Simulation summary

compound & symmetry & method & net magnetization [μB/atom] \\
\hline
LiAmSiO$_4$ & P2$_1$/c, #14 & DFT-r2SCAN & 0.00 \\
Rb$_3$Mn$_2$Br$_5$Cl$_2$ & I4/mmm, #139 & r2SCAN+U+rVV10 & 0.00 \\
Ba$_2$Mn(HPO$_4$)$_2$(H$_2$PO$_4$)$_2$ & P2$_1$/c, #14 & r2SCAN+U & 0.17 \\
CaZr2F11 & Ibam & DFT-r2SCAN & 0.07 \\
AgCrTiS$_4$ & P2/m, #10 & DFT-r2SCAN & 0.00 \\
CuMnHfSe$_4$ & Imma, #74 & DFT-r2SCAN & 0.57 \\
Mn$_5$Co$_6$Al & Cmmm, #65 & DFT-r2SCAN & 1.67 \\
CsV$_2$Br$_6$ & C2/m, #12 & r2SCAN+U+rVV10 & 0.56 \\
CsAmW$_2$O$_8$ & C2/c, #15 & DFT-r2SCAN & 0.50 \\
NaAgPuI6 & P312 & r2SCAN+rVV10 & 0.00 \\
Cs$_2$RbMgF$_6$ & Fm$\bar{3}$m, #225 & DFT-r2SCAN & 0.00 \\
Ca$_2$ZnSi$_2$ & C2/m, #12 & DFT-r2SCAN & 0.05 \\
Sr$_3$Al$_2$SbO$_9$ & P$\bar{3}$m1, #164 & DFT-r2SCAN & 0.00 \\
TlCeP$_2$S$_6$ & P2$_1$/c, #14 & DFT-r2SCAN & 0.10 \\
Y$_3$Sc$_3$IrTe$_2$ & P$\bar{6}$2m, #189 & DFT-r2SCAN & 0.13 \\
Hf$_3$Mn$_2$Co$_7$ & R$\bar{3}$m, #166 & DFT-r2SCAN & 1.20 \\
LaCo$_9$Ga$_4$ & I4/mcm, #140 & DFT-r2SCAN & 0.97 \\
CrAsS$_4$ & C2/m, #12 & r2SCAN+rVV10 & 0.00 \\
Cr$_5$Te$_4$Se$_4$ & C2/m, #12 & DFT-r2SCAN & 1.10 \\
TlFe2Cl8 & C2/m & r2SCAN+U+rVV10 & 0.00 \\
GdNi2Hg & Pmma & DFT-r2SCAN & 0.00 \\
EuMoO$_4$Cl & P$\bar{1}$, #2 & DFT-r2SCAN & 0.86 \\
ZrMn$_6$Si$_6$ & P6/mmm, #191 & DFT-r2SCAN & 0.00 \\
Sr$_4$Ru$_6$O$_{18}$Cl & I23, #197 & DFT-r2SCAN & 0.03 \\